CsBrCl2 (space group P63/mmc) by DFT-LDA (remark: without LO-TO splitting) -> top optical phonon 311 cm-1
Sr3N2 (space group R-3c) by HSE -> calculated band gap 1.0 eV
CaAuCuSi2 (space group I-4m2) by GGA-PBEsol -> density of states within about 0.2 eV of the Fermi level 0.284 states/eV per atom, shear modulus (Hill average) 51.45 GPa, Young's modulus (Hill average) 132.7 GPa, elastic constant C11 177.2 GPa, elastic constant C12 42.31 GPa, elastic constant C13 80.15 GPa
PtSSe (space group P3m1), at 4 GPa by r2SCAN+D3(BJ) -> density of states within about 0.4 eV of the Fermi level 0.217 states/eV per atom